At the DFT-r2SCAN level, Y5B2 (space group Cmmm, orthorhombic) (remark: the magnetic order is undecided) shows a largest local moment of 0.06 μ_B, a μ_0M_s of 0.04 T and a magnitude of the spin polarization at the Fermi level of 4 %.

At the DFT-r2SCAN level, MnFeCo2Al4 (space group Imm2, orthorhombic) shows a largest local moment of 3.04 μ_B, a μ_0M_s of 0.00 T, a magnitude of the spin polarization at the Fermi level of 0.00 % and an energy of the lowest non-ferromagnetic order relative to the ferromagnetic state of -17 meV per magnetic atom.

According to DFT-HSE06, rock-salt CoO (space group Fm-3m) has a largest local moment of 2.61 μ_B, a μ_0M_s of 0.00 T and an energy of the lowest non-ferromagnetic order relative to the ferromagnetic state of -67 meV per magnetic atom. In the lab, it shows an ordered moment of 3.8 μB (NaCl type, for Co, extrapolated to 0 K).

At the DFT-r2SCAN level, Ti4Fe2Pd3Sn4 (space group P42/nmc, tetragonal) (remark: the magnetic order is undecided) shows a largest local moment of 2.49 μ_B, a μ_0M_s of 0.00 T, a magnitude of the spin polarization at the Fermi level of 0.00 % and an energy of the lowest non-ferromagnetic order relative to the ferromagnetic state of 0.0 meV per magnetic atom.

At the r2SCAN+rVV10 level, BaWC2 (space group P1, triclinic) (remark: the magnetic order is undecided) shows a largest local moment of 0.10 μ_B, a μ_0M_s of 0.02 T and a magnitude of the spin polarization at the Fermi level of 2 %.

At the r2SCAN+U level, Cu2MnGeO4 (space group C222, orthorhombic) shows a largest local moment of 4.08 μ_B, a μ_0M_s of 0.00 T and an energy of the lowest non-ferromagnetic order relative to the ferromagnetic state of -4 meV per magnetic atom.

At the DFT-r2SCAN level, Mg2ZrCr (space group P21/m, monoclinic) shows a largest local moment of 2.90 μ_B, a μ_0M_s of 0.00 T and a magnitude of the spin polarization at the Fermi level of 0.00 %.

At the r2SCAN+rVV10 level, Gd2PdAuSe5 (space group P21/m) (remark: the magnetic order is undecided) shows a largest local moment of 7.00 μ_B, a μ_0M_s of 0.80 T and a magnitude of the spin polarization at the Fermi level of 4 %.

According to r2SCAN+U, SrFeSi2O6 (space group P63/mcm, hexagonal) has a largest local moment of 3.40 μ_B, a μ_0M_s of 0.00 T and an energy of the lowest non-ferromagnetic order relative to the ferromagnetic state of -1 meV per magnetic atom.

According to r2SCAN+rVV10, InAlNbSe5 (space group C2) has a largest local moment of 0.51 μ_B, a μ_0M_s of 0.00 T, a magnitude of the spin polarization at the Fermi level of 0.00 % and an energy of the lowest non-ferromagnetic order relative to the ferromagnetic state of -9 meV per magnetic atom.

At the r2SCAN+U level, ScTiOsO6 (space group P1, triclinic) shows a largest local moment of 1.26 μ_B, a μ_0M_s of 0.00 T and an energy of the lowest non-ferromagnetic order relative to the ferromagnetic state of -45 meV per magnetic atom.

At the r2SCAN+U level, BiWO4 (space group P21/c) shows a largest local moment of 0.38 μ_B, a μ_0M_s of 0.14 T and an energy of the lowest non-ferromagnetic order relative to the ferromagnetic state of 1 meV per magnetic atom.

At the r2SCAN+U level, monoclinic WO2 (space group P21/c) shows a largest local moment of 0.62 μ_B, a μ_0M_s of 0.00 T and an energy of the lowest non-ferromagnetic order relative to the ferromagnetic state of -183 meV per magnetic atom.

According to DFT-r2SCAN, Cs3PrN2 (space group P-421m, tetragonal) (remark: 4f moments left out; the magnetic order is undecided) has a largest local moment of 0.22 μ_B, a μ_0M_s of 0.02 T and a magnitude of the spin polarization at the Fermi level of 7 %.

According to DFT-r2SCAN, Ba5TbTe3 (space group I4/mmm, tetragonal) (remark: 4f moments left out; the magnetic order is undecided) has a largest local moment of 0.12 μ_B, a μ_0M_s of 0.00 T and a magnitude of the spin polarization at the Fermi level of 4 %.

At the r2SCAN+U level, MgMn3O4 (space group P-43m, cubic) shows a largest local moment of 4.02 μ_B, a μ_0M_s of 0.00 T and an energy of the lowest non-ferromagnetic order relative to the ferromagnetic state of -141.8 meV per magnetic atom.